DFT results

Within GFN1-xTB (tight binding), a neutral Zr vacancy (site 3 of 3) in trigonal Zr2S3 (P-31c) (40 atoms per supercell) is found to have a density of states within about 0.4 eV of the Fermi level of 1.907 states/eV per atom.
Within PBEsol, substitutional Cr on the Fe site in hexagonal Fe3Sn (site fraction 1/18) is found to have a density of states within about 0.4 eV of the Fermi level of 0.782 states/eV per atom, a spin polarisation near the Fermi level of -14.81 %, a net spin moment of the cell of 37.76 μB and a largest spin moment on one atom of 2.295 μB.
hexagonal FeCo5Ge3 (P63/mcm) was studied in r2SCAN, where its density of states within about 0.4 eV of the Fermi level equals 0.758 states/eV per atom, its spin polarisation near the Fermi level equals -54.32 % and its largest spin moment on one atom equals 2.867 μB.
A neutral interstitial H atom in monoclinic La2Ir2Ni (C2/m) (30 atoms per supercell) was studied in r²SCAN+SOC, where its density of states within about 0.4 eV of the Fermi level equals 0.597 states/eV per atom.
Within HSE06, substitutional Sb on the As site in tetragonal LiRaAgAs2 (I-4m2) (site fraction 1/10) is found to have a density of states within about 0.4 eV of the Fermi level of 0.092 states/eV per atom.
Within TM, monoclinic Cd2SnPbAs2Sb2 (C2) is found to have a density of states within about 0.4 eV of the Fermi level of 0.144 states/eV per atom.
A neutral Ba self-interstitial in trigonal BaScV2O8 (P-3m1) (36 atoms per supercell) was studied in EV93, where its density of states within about 0.4 eV of the Fermi level equals 0.570 states/eV per atom, its spin polarisation near the Fermi level equals -8.53 %, its net spin moment of the cell equals 0.689 μB and its largest spin moment on one atom equals 0.070 μB.
A neutral Zn vacancy (site 2 of 2) in BaSrZn2 (R3m) (28-atom cell) was studied in optPBE-vdW, where its density of states within about 0.4 eV of the Fermi level equals 1.005 states/eV per atom.
A neutral N vacancy (next to 2 Co) in orthorhombic Ca2CoCuN2 (Pmmm) (24 atoms per supercell) was studied in PBEsol, where its density of states within about 0.4 eV of the Fermi level equals 0.616 states/eV per atom, its net spin moment of the cell equals 0.000 μB and its largest spin moment on one atom equals 0.987 μB.
triclinic Ta3WMo8 (P1) was studied in HSE06, where its density of states within about 0.4 eV of the Fermi level equals 0.374 states/eV per atom.
Within OFR2, Sb substituting for Ge (site 1 of 4) in Ge4Si5C3 (P3m1) (1 in 12) is found to have a density of states within about 0.4 eV of the Fermi level of 0.130 states/eV per atom.
A neutral Y self-interstitial in tetragonal YZnGa5 (P4/mmm) (28 atoms per supercell) was studied in r²SCAN+D3(BJ), where its density of states within about 0.4 eV of the Fermi level equals 0.311 states/eV per atom.
Within PBEsol, orthorhombic CuNi3Al6 (Amm2) is found to have a density of states within about 0.4 eV of the Fermi level of 0.242 states/eV per atom and a highest zone-centre vibration of the computed cell of 382.1 cm⁻¹.
tetragonal Y2IrPd3Ga4 (P-4m2) was studied in optB88-vdW, where its density of states within about 0.4 eV of the Fermi level equals 0.550 states/eV per atom.
Within BEEF-vdW, Zr substituting for La in LaYSbBi (R3m) (14.3% Zr) is found to have a density of states within about 0.4 eV of the Fermi level of 0.230 states/eV per atom.
rhombohedral SrNi4O8 (R-3m) was studied in PBEsol, where its density of states within about 0.4 eV of the Fermi level equals 0.645 states/eV per atom, its spin polarisation near the Fermi level equals 45.56 % and its largest spin moment on one atom equals 0.990 μB.